First-principles data

wurtzite GaN (P63mc), Os on Ga's site, charge +3, spin 1, about C3v symmetry, nucleus: Os with 4 N at 1.86 to 1.88 Å, part of the defect and with the most spin / PBEsol on HSE06 geometries (remark: transition-metal guests' couplings missed their lab check; the orbital term is left out, and may be large; the isotropic part lacks core polarization) / axial part b of the ¹⁸⁹Os hyperfine interaction (A∥ = a_iso + 2b) 5.13 MHz